Computed values

r2SCANh run on Zn8HfGe7Te8O48 in P312 finished: calculated E_gap with SO coupling = 3.76 eV, ρ = 6.39 g/cm3, energy relative to the most stable decomposition products = 33 meV per atom
r2SCANh run on Bi15Sc16GaO48 (bismuth scandium gallium oxide) in R3 finished: calculated E_gap with SO coupling = 3.75 eV, ρ = 7.26 g/cm3, energy relative to the most stable decomposition products = 59 meV per atom
r2SCANh run on Hf7Ti(CN2)4N8 in P3m1 finished: calculated E_gap with SO coupling = 3.17 eV, ρ = 7.68 g/cm3, energy relative to the most stable decomposition products = 12 meV per atom
HSE06 run on ordered Cd0.875Zn0.125Te in F-43m finished: calculated E_gap with SO coupling = 1.31 eV
HSE06 run on Ga8BiAs7 in F-43m finished: calculated E_gap with SO coupling = 0.22 eV, ρ = 5.59 g/cm3, energy relative to the most stable decomposition products = 34 meV per atom
B3LYP run on Ga3Al8BP12 in P1 finished: calculated E_gap with SO coupling = 2.82 eV, ρ = 2.77 g/cm3, energy relative to the most stable decomposition products = 57 meV per atom
HSEsol run on Ga8Al8As8P7N in P1 finished: calculated E_gap with SO coupling = 1.37 eV, ρ = 4.07 g/cm3, energy relative to the most stable decomposition products = 116 meV per atom
r2SCANh run on Sn16SeS31 in R3m finished: calculated E_gap with SO coupling = 2.04 eV, ρ = 4.36 g/cm3, energy relative to the most stable decomposition products = 5 meV per atom